Calculations on a C atom (bonded to 3 H and C; one of 2 alike) of intact adsorbed iPrOH on amorphous InGaZnO₄ with 6.9 OH groups/nm² (adsorbed at a surface density of 0.86 × 10¹⁴ per cm²) with PBEsol ΔSCF on r2SCAN+rVV10 geometries (remark: not checked against measurements; one small patch, and a learned potential made the glass; the surface is metastable, as it has a lower form) yield a C 1s CLS referenced to C bonded to 3 H and C in the free iPrOH molecule, mean of 2 such atoms of -0.61 eV.

With HSE06 ΔSCF on r2SCAN geometries, we obtain for the (Mg(Si) + Cl(C)) complex in 4H-SiC (4H polytype, charge +1, on the C site with 4 Si at 1.89 Å and the Si site with 4 C at 1.89 to 1.90 Å, atom: C with 3 Si at 1.81 to 1.83 Å and 1 Mg at 2.01 Å, 2.0 Å from the defect) (remark: such values missed their lab check) a C 1s core-level shift relative to the same site in the perfect crystal of -0.93 eV and a C 1s core-level binding energy shift relative to the average over C sites in the perfect crystal of -0.90 eV.

With r2SCAN ΔSCF on r2SCAN+rVV10 geometries, we obtain for a C atom (in C3H9Si; bonded to 3 H and Si) of the adsorbed product of the step SiMe3(NMe2) → SiMe3* + NMe2* on bare Ru(0001) slab (adsorbed at a surface density of 0.99 × 10¹⁴ per cm²) (remark: not checked against measurements; the product may have lower forms) a core-level C 1s binding-energy shift (relative to C bonded to 3 H and Si in gaseous SiMe3(NMe2), after adding the adsorbate-free surface's work function) of -0.94 eV, an initial-state C 1s CLS (ref.: C bonded to 3 H and Si in gas-phase DMATMS, work function Φ of the adsorbate-free surface added) of 1.28 eV and a final-state contribution to the C 1s core-level shift relative to C bonded to 3 H and Si in gas-phase SiMe3(NMe2) (work function of the adsorbate-free surface added) of -2.22 eV.

Calculations on a C atom (bonded to 3 H and C; one of 5 alike) of intact adsorbed Nb(OEt)5 on hydroxylated α-Al₂O₃(0001) surface with 15.3 bridging OH groups per nm² (adsorbed at a surface density of 0.73 × 10¹⁴ per cm²) with HSE06 ΔSCF on r2SCAN+rVV10 geometries (remark: not checked against measurements) yield a core-level C 1s binding-energy shift (relative to C bonded to 3 H and C in gaseous Nb(OEt)5) of -1.01 eV.

With r2SCAN ΔSCF on r2SCAN+rVV10 geometries, we obtain for a C atom (bonded to N and 3 C) of intact adsorbed tBuNH2 on bare Rh(111) slab (adsorbed at a surface density of 1.01 × 10¹⁴ per cm²) (remark: not checked against measurements; the hole is probably overscreened in this small cell) a core-level C 1s binding-energy shift (relative to C bonded to N and 3 C in gaseous tBuNH2, after adding the adsorbate-free surface's work function) of -0.03 eV and a final-state (screening) part of the C 1s shift (relative to C bonded to N and 3 C in gaseous tBuNH2, after adding the adsorbate-free surface's work function) of -2.00 eV.

With HSE06 ΔSCF on r2SCAN geometries, we obtain for the (V(N) + C(B)) complex in h-BN in No. 194 (at the measured lattice, charge -2, atom: C with 2 B at 1.48 to 1.55 Å and 1 N at 1.85 Å, part of the defect) (remark: such values missed their lab check) a C 1s core-level binding energy shift relative to substitutional C on the N site in charge state -1 of 2.01 eV.

Calculations on a C atom (in C2H6In; bonded to 3 H and In; one of 2 alike) of the adsorbed product of the step InMe3 → InMe2* + Me* on Mo(110) with one threefold-site O atom per two top-layer Mo atoms (2×1 periodicity) (adsorbed at a surface density of 0.89 × 10¹⁴ per cm²) with r2SCAN ΔSCF on r2SCAN+rVV10 geometries (remark: not checked against measurements; the product may have lower forms) yield a chemical shift ΔE_b of the C 1s core level, vacuum-referenced by adding the adsorbate-free surface's work function, relative to C bound to 3 H and In in an isolated In(CH3)3 molecule of -0.15 eV, an initial-state part of the C 1s shift (relative to C bonded to 3 H and In in gaseous InMe3, after adding the adsorbate-free surface's work function) of 1.62 eV and a final-state (screening) part of the C 1s shift (relative to C bonded to 3 H and In in gaseous InMe3, after adding the adsorbate-free surface's work function) of -1.77 eV.

With PBEsol ΔSCF on r2SCAN+rVV10 geometries, we obtain for a C atom (bonded to 3 H and C) of intact adsorbed BuSH on pristine (1̄11) facet of m-ZrO₂ (adsorbed at a surface density of 0.75 × 10¹⁴ per cm²) (remark: not checked against measurements; at best metastable, as a reacted form is lower) a core-level C 1s binding-energy shift (relative to C bonded to 3 H and C in gaseous BuSH) of -0.97 eV.